BePb3Te3S (space group R3m) by PET-OMAD-S (machine-learned potential) => VRH shear modulus G 6.79 GPa, VRH Young's modulus 18.98 GPa, c$_{11}$ 41.85 GPa, c$_{12}$ 24.01 GPa, c$_{13}$ 20.08 GPa, c$_{33}$ 71.49 GPa